According to r²SCAN, Zr2CSe MAX phase has a bulk modulus of 159 GPa.
According to r²SCAN, MoMnAs (molybdenum manganese arsenide) (F-43m) has a bulk modulus of 219 GPa.
At the r2SCAN+U+rVV10 level, vanadyl hydroxide (VO(OH)2) (C2/c) shows a bulk modulus of 80 GPa.
At the r²SCAN level, the Ba-Sr-Ag compound Ba2Sr6Ag (Fm-3m) shows a bulk modulus of 12 GPa.
According to r²SCAN, the Y-Ni-Ga compound YNiGa4 (Cmcm) has a bulk modulus of 98 GPa.
According to r²SCAN, Ti3Ir2In3 (P-62m) has a bulk modulus of 150 GPa.
According to r2SCAN+U+rVV10, V3OF11 (Pc) has a bulk modulus of 27 GPa.
According to r²SCAN, Sr7W4O19 (strontium tungsten oxide) (C2/m) has a bulk modulus of 113 GPa.
According to r2SCAN+rVV10, SrSn3Te4 (P4/mmm) has a bulk modulus of 41 GPa.
According to r2SCAN+rVV10, La6AuSe5 (lanthanum gold selenide) (C2/m) has a bulk modulus of 71 GPa.
According to r²SCAN, the Zr-Au-Sn compound Zr6AuSn (Pm-3) has a bulk modulus of 114 GPa.
According to r²SCAN, CaNbB4 (calcium niobium boride) (P6/mmm) has a bulk modulus of 193 GPa.